r²SCAN predicts that orthorhombic CaMgSn (Pnma, No. 62) has a bulk modulus of 45 GPa.

r²SCAN predicts that rhombohedral Ta2RuAl3 (R-3m, No. 166) (on the lattice of Hf2RuAl3) has a mean distance to the nearest neighbour of 2.741 Å and a mean distance from the Ta site to its 16 nearest neighbours of 3.089 Å.

r²SCAN predicts that trigonal MoTa2V3C3 (P3m1, No. 156) has a volume of 12 Å³ per atom.

DFT-LDA gives beta1-Cu3Al (Fm-3m) (+1% biaxial strain in the (111) plane) a volume of 12 Å³ per atom.

GGA-PBEsol predicts that orthorhombic AuP (Imma, No. 74) has a volume of 20 Å³ per atom.

GGA-PBEsol predicts that GdCuOSe (P4/nmm) (+1.5% uniaxial strain along [100]) has a net magnetic moment of 1.8 μB per atom.

DFT-LDA gives hexagonal CdMoN2 (P6_3mc, No. 186) (on the lattice of ZnMoN2) a calculated band gap of 0.0 eV.

SevenNet-0 (machine-learned potential) gives monoclinic SnTaNbS4O2 (Cm, No. 8) an elastic Debye temperature of 239.4 K.

GGA-PBEsol predicts that D022 TaNi3 (I4/mmm) (+2.4% biaxial strain in the (100) plane, other dimensions held) (remark: without LO-TO splitting) has a highest zone-center phonon frequency of 234 cm⁻¹.

GFN1-xTB (tight binding) predicts that tetragonal GeSi4C5 (I-4m2, No. 119) has a shear modulus (Hill average) of 131.7 GPa, a Young's modulus (Hill average) of 323.1 GPa, an elastic constant C11 of 396.5 GPa, an elastic constant C12 of 57.43 GPa and an elastic constant C13 of 136.0 GPa.

HSE predicts that Ta2Mo3Ni (R-3m) has a volume of 16 Å³ per atom.

PET-OMat-S (machine-learned potential) predicts that cubic NbCoPb (F-43m, No. 216) has a volume of 19 Å³ per atom.